Simulation summary

Task: estimate the r²SCAN+D3(BJ)-ATM result for a neutral indium interstitial in orthorhombic Al1 Ga1 In1 Sb3 (Imm2) (30-atom supercell, elemental reference states) (remark: doubtful).
Answer: defect formation energy 2.06 eV

Task: estimate the GGA-PBEsol result for a neutral Na vacancy (site 3 of 4) in Na6AsPSe8 (P-4) (32-atom cell, from the pure elements).
Answer: defect formation energy 2.53 eV

Task: estimate the r²SCAN+D4 result for a neutral tellurium vacancy defect (site 5 of 6) in monoclinic In1 Sb3 Te6 (Cm) (30-atom supercell, elemental reference states) (remark: doubtful: it includes the strain energy of another functional's geometry).
Answer: defect formation energy 1.57 eV

Q: What does GGA-PBE give for a neutral Li vacancy (5-fold site) in Li4AgF5 (C2/m) (30-atom cell, from the pure elements) (remark: doubtful: it includes the strain energy of another functional's geometry)?
A: The defect formation energy is 4.73 eV.

Q: What does SevenNet-0 (machine-learned potential) give for a neutral Lu vacancy in Lu2AlGaB8 (Amm2) (24-atom cell, from the pure elements)?
A: The defect formation energy is 3.59 eV.

Task: estimate the GGA-PBEsol result for a neutral tellurium vacancy defect in cubic Ni1 Te2 (Pa-3) (Te-rich limit, 24-atom supercell) (remark: doubtful).
Answer: defect formation energy 1.88 eV

Task: estimate the MACE-MPA-0 (machine-learned potential) result for a neutral germanium-on-hafnium antisite (site 1 of 2) in tetragonal Ge1 Hf3 O8 (P-4m2) (24-atom supercell, elemental reference states).
Answer: defect formation energy 5.29 eV

Q: What does GGA-PBE give for a neutral antimony vacancy defect in rhombohedral Al2 As3 In2 Sb1 (R3m) (32-atom supercell, elemental reference states) (remark: doubtful: it includes the strain energy of another functional's geometry)?
A: The defect formation energy is 0.80 eV.

Task: estimate the MACE-MPA-0+D3(BJ) (machine-learned potential) result for a neutral aluminum vacancy defect in tetragonal Al1 Cu2 Ga1 S4 (I-4) (32-atom supercell, elemental reference states).
Answer: defect formation energy 3.89 eV

Task: estimate the GGA-PBEsol result for a neutral Hf vacancy (4-fold site) in Hf2SnSiO8 (I-4m2) (24-atom cell, from the pure elements).
Answer: defect formation energy 17.19 eV

Task: estimate the PET-OMat-S (machine-learned potential) result for a neutral silicon vacancy defect (site 2 of 4) in trigonal C5 Si4 Sn1 (P3m1) (40-atom supercell, elemental reference states).
Answer: defect formation energy 6.72 eV

Q: What does r²SCAN give for a neutral interstitial copper atom in rhombohedral Ga1 In1 O6 Sc2 (R3) (40-atom supercell, elemental reference states)?
A: The defect formation energy is 4.85 eV.

Q: What does MACE-MPA-0+D3(BJ) (machine-learned potential) give for a neutral Li interstitial in WS2 (P63/mmc) (24-atom cell, W-rich)?
A: The defect formation energy is -1.77 eV.

Q: What does MACE-MPA-0 (machine-learned potential) give for a neutral silicon vacancy defect (site 3 of 11) in monoclinic Ge1 Si11 (Cm) (Si-rich limit, 36-atom supercell)?
A: The defect formation energy is 2.75 eV.

Task: estimate the SevenNet-0 (machine-learned potential) result for a neutral interstitial oxygen atom in tetragonal C1 Ta1 (I4/mmm) ((001) biaxial strain ε = -1.6%, 32-atom cell, C-rich limit).
Answer: defect formation energy 0.97 eV

Task: estimate the GGA-PBE result for a neutral Mo vacancy (site 1 of 2) in TiMoN2 (P3m1) (32-atom cell, from the pure elements) (remark: doubtful: it includes the strain energy of another functional's geometry).
Answer: defect formation energy 1.66 eV

Task: estimate the r²SCAN+D3(BJ) result for a neutral chlorine interstitial in trigonal Cl5 I1 Mg3 (P31m) (27-atom supercell, elemental reference states).
Answer: defect formation energy 1.62 eV

Task: estimate the r²SCAN+SOC result for a neutral ruthenium vacancy defect (next to 1 Nb, 8 Ru and 3 Ta) in monoclinic Nb1 Ru6 Ta1 (C2/m) (32-atom supercell, elemental reference states) (remark: doubtful: it includes the strain energy of another functional's geometry).
Answer: defect formation energy 2.34 eV

Q: What does r²SCAN give for a neutral vanadium vacancy defect in MgCu2-type ZrV2 (V-rich limit, 24-atom supercell)?
A: The defect formation energy is 2.00 eV.

Q: What does LAK give for a neutral vanadium vacancy defect in tetragonal Cs2 O12 Sr1 V4 (P4/mmm) (38-atom supercell, elemental reference states) (remark: doubtful: it includes the strain energy of another functional's geometry)?
A: The defect formation energy is 11.41 eV.

Task: estimate the PET-OMat-S (machine-learned potential) result for a neutral selenium-on-tantalum antisite (6-fold site) in monoclinic Nb1 Se2 Ta2 Te4 (Cm) (27-atom supercell, elemental reference states) (remark: doubtful: it includes the strain energy of another functional's geometry).
Answer: defect formation energy 2.90 eV

Q: What does TPSS give for a neutral Al vacancy in Ga2AlPSb2 (P3m1) (24-atom cell, from the pure elements) (remark: doubtful: it includes the strain energy of another functional's geometry)?
A: The defect formation energy is 1.76 eV.

Task: estimate the PET-OMat-S (machine-learned potential) result for a neutral tin-on-indium antisite in trigonal In1 Pd1 Sn1 (P3m1) (27-atom supercell, elemental reference states).
Answer: defect formation energy 0.01 eV

Q: What does SevenNet-0+D3(BJ) (machine-learned potential) give for a neutral lithium vacancy defect (site 1 of 2) in rhombohedral Li2 O6 Sb1 Ta1 (R3) (40-atom supercell, elemental reference states)?
A: The defect formation energy is 4.28 eV.

Task: estimate the SevenNet-0 (machine-learned potential) result for a neutral germanium interstitial in α-GeSe (Pnma) (Se-rich limit, 32-atom supercell) (remark: doubtful: it includes the strain energy of another functional's geometry).
Answer: defect formation energy 1.24 eV

Q: What does revPBE give for a neutral aluminum vacancy defect in cubic Al1 P1 (Pa-3) (Al-rich limit, 32-atom supercell) (remark: doubtful: it includes the strain energy of another functional's geometry)?
A: The defect formation energy is 3.45 eV.

Task: estimate the GGA-PBEsol result for a neutral germanium vacancy defect (next to 2 Ge and 2 Si) in tetragonal Ge3 Si1 (P-4m2) (Ge-rich limit, 32-atom supercell).
Answer: defect formation energy 3.10 eV

Q: What does GGA-PBEsol give for a neutral tantalum-on-niobium antisite (site 1 of 2) in hexagonal N5 Nb4 Ta1 (P-6m2) (40-atom supercell, elemental reference states)?
A: The defect formation energy is 0.03 eV.

Q: What does GGA-PBEsol give for a neutral oxygen vacancy defect (next to 2 Ga, 1 In and 1 Zn) in orthorhombic Ga1 In1 O4 Zn1 (Imma) (28-atom supercell, elemental reference states)?
A: The defect formation energy is 4.26 eV.

Q: What does PET-OMat-S (machine-learned potential) give for a neutral Li vacancy in Li2TaNbO6 (Amm2) (30-atom cell, from the pure elements)?
A: The defect formation energy is 4.51 eV.

Q: What does SevenNet-0 (machine-learned potential) give for a neutral Sc interstitial in RbMg4ScAs4 (P2/m) (30-atom cell, from the pure elements)?
A: The defect formation energy is -1.10 eV.

Q: What does r²SCAN give for a neutral tellurium-on-zinc antisite (site 2 of 2) in rhombohedral Mg1 Te2 Zn1 (R3m) (32-atom supercell, elemental reference states)?
A: The defect formation energy is 2.74 eV.